Crystal	Space group	Case	Method	Result
AuNO₃	R3̄c	-	optB88-vdW	directionally averaged hole effective mass (harmonic mean) 1.424 mₑ
Nb₄Mo	P1̄	-	PET-OMat-S (machine-learned potential)	atomic volume 18 Å3/atom
Ca3Cd2	P-3m1	on the lattice of Ca3Ag2	WC	density of states N(E) averaged over approximately E_F ± 0.2 eV 0.721 states/eV per atom
Zr₃Hf₃Ge₂Si	P6̄2m	-	PET-OMat-S (machine-learned potential)	incompressibility 125 GPa
Li₃Zn	Fm3̄m	-	MACE-MPA-0 (machine-learned potential)	atomic volume 17 Å3/atom
Cu3Ga2	C2/m	-	r²SCAN	density of states N(E) averaged over approximately E_F ± 0.2 eV 0.255 states/eV per atom; Voigt–Reuss–Hill shear modulus 42.09 GPa; polycrystalline Young's modulus (Hill) 113.7 GPa; direction-averaged ω_p 8.405 eV; product of resistivity and electron mean free path, averaged over directions 8.386 10⁻¹⁶ Ω m²; ν (Hill average) 0.351
PtPd₂Cu	P4/mmm	-	EAM (force field)	elastic stiffness c44 88.21 GPa; ν (Hill average) 0.368; longitudinal sound velocity v_l (polycrystalline) 4.595 km s⁻¹; speed of sound (shear waves, polycrystal) 2.101 km s⁻¹; Debye temperature from elastic wave velocities 293.4 K
In₂Ga₅P₇	I4̄m2	-	GGA-PBEsol	elastic stiffness c13 58.20 GPa; elastic stiffness c33 122.2 GPa; elastic stiffness c44 57.21 GPa; ν (Hill average) 0.260; hardness (Vickers, empirical estimate) 6.813 GPa; longitudinal sound velocity v_l (polycrystalline) 5.634 km s⁻¹